Q: What does DFT-r2SCAN give for the Cd_Ga–F_i pair in Ga1 N1 (charge -1, C1 but nearly Cs symmetry, local vibrational mode: the 7th highest of 8, in a phonon gap) (remark: its lab check passed, but had no case like this)?
A: The harmonic ¹⁴N → ¹⁵N isotope shift for an N atom 2.27 Å from the defect F atom is -5.4 cm^-1.